Computed values

## NdTe₃ (neodymium tritelluride) (space group Cmcm, orthorhombic), free-standing 2D crystal, 1 monolayer
r²SCAN+D3(BJ) results
remark: doubtful
density of states within about 0.2 eV of the Fermi energy: 0.293 states/eV per atom

## BaPdP (space group P-6m2, hexagonal)
r²SCAN+SOC results
density of states within about 0.2 eV of the Fermi energy: 0.493 states/eV per atom
average electron speed at the Fermi level: 5.281 10⁵ m/s

## BaRhB (space group P4/nmm, tetragonal)
HSE06 results
density of states within about 0.2 eV of the Fermi energy: 0.290 states/eV per atom

## (0 0 1) Ba₂SnBi₂ surface (space group Immm, orthorhombic), 5.1 Å slab
mBEEF results
density of states within about 0.2 eV of the Fermi energy: 0.999 states/eV per atom